DFT results

MS-PBEl gives Co2PtNi3 (#166) a density of states within about 0.4 eV of the Fermi energy of 0.886 states/eV per atom, a spin polarization P close to the Fermi level of -61.10 % and a maximum atom-resolved spin moment of 1.996 Bohr magnetons.

PBEsol+D3(BJ) gives CuAl2O4 spinel a density of states within about 0.4 eV of the Fermi energy of 0.481 states/eV per atom, a spin polarization P close to the Fermi level of -71.47 % and a maximum atom-resolved spin moment of 0.624 Bohr magnetons.